DFT results

gas-phase reaction MnF3 → MnF2 + F
functional: CCSD(T)//PBE0-D3(BJ)
bond dissociation enthalpy at 298 K: 294.3 kJ mol⁻¹

amorphous InGaZnO_x (In/Ga/Zn molar ratio 10/1/1), O atom (bonded to 3 In; 3.13 Å from the defect) at an O vacancy (charge 0; the missing O was bonded to 3 In; nearest metals In at 1.9 Å, In at 2.0 Å, In at 2.3 Å, In at 3.5 Å and In at 3.8 Å)
functional: DFT (r2SCAN)
remark: not checked against measurements; a learned potential made the glass; it may ionize in a larger cell; with the core hole its sign may differ
ΔEB(O 1s, initial state) with respect to the pristine-film O average: -0.24 eV
initial-state ΔBE(O 1s) vs. the same atom without the defect: 0.06 eV

otherwise H-covered Si(001)-2×1, reaction SiH3CH3(g) → SiH2CH3* + H* (dissociative adsorption; SiH2CH3 goes to the Ge atom and H to the Si atom) at the two atoms of one dimer (bare Si and bare Ge), 2.36 nm² cell
functional: transition-state theory on ωB97M-V//r2SCAN+rVV10
remark: r2SCAN+rVV10 missed its lab check on barriers
log10(rate/s⁻¹) per free site from the gas at 1 Torr, 400 °C: 2.3
log10(rate/s⁻¹) per free site from the gas at 1 Torr, 600 °C: 2.2
log10(rate/s⁻¹) per free site from the gas at 1 Torr, 800 °C: 2.2
log10(rate/s⁻¹) per free site from the gas at 1 Torr, 1000 °C: 2.2
log₁₀ of the first-order rate constant for reaction from the adsorbed state, in s⁻¹, at 400 °C: 8.6
log₁₀ of the first-order rate constant for reaction from the adsorbed state, in s⁻¹, at 600 °C: 9.3

Cu (copper) (space group Fm-3m, cubic), Ca substituting for Cu at an extrinsic stacking fault (ESF) on (111)
functional: PBEsol on r2SCAN geometries
remark: not checked against measurements
E_seg at the site nearest the fault plane, negative for binding: -0.060 eV

diffusion of the Cu vacancy along the coincidence interface of Al-terminated θ-CuAl2(001) with TiN(001), matched at 1:4 surface cells, rotated by 0°, TiN strained by 0.3% and 0.3%
functional: RPBE
remark: the same calculation in r2SCAN missed its lab check; an idealized interface
diffusion barrier along [010]: 0.97 eV
diffusion barrier along [-100]: 0.97 eV
migration barrier along the easiest direction, referenced to bulk: 0.31 eV
migration barrier in the easiest direction minus the bulk's, plus the segregation energy: 0.39 eV

SiH3Cl adsorbed on Si-terminated NiSi2(111)
functional: detailed balance with unit sticking on rev-vdW-DF2
remark: this method missed its lab check on binding energies
log10 of the thermal desorption rate constant k_des in s⁻¹ at 200 °C: 12.4
log10 of the thermal desorption rate constant k_des in s⁻¹ at 300 °C: 12.7
log10 of the thermal desorption rate constant k_des in s⁻¹ at 400 °C: 12.9

cyclo-CCCH2CH2CHCHCHCH2_ads at the Rh(211) surface
functional: rev-vdW-DF2
shortest C-Rh distance (adsorbate C, surface Rh): 2.02 Å
longest C–C bond in the adsorbed species: 1.56 Å

a-InGaZnO4 obtained at a quenching rate of 270 K ps⁻¹, O atom (bonded to 2 In and 2 Zn; to 3 In and 1 Zn without the defect; 3.96 Å from the defect) at an O vacancy holding two H (charge 0; as two H on metals; the missing O was bonded to 2 In and 1 Ga; nearest metals Ga at 1.8 Å, In at 2.3 Å, Zn at 2.8 Å, In at 2.9 Å and Zn at 3.5 Å)
functional: DFT (r2SCAN)
remark: not checked against measurements; a learned potential made the glass; includes a lasting rearrangement of the glass; with the core hole its sign may differ
ΔEB(O 1s, initial state) with respect to the pristine-film O average: -0.22 eV
initial-state ΔBE(O 1s) vs. the same atom without the defect: -0.11 eV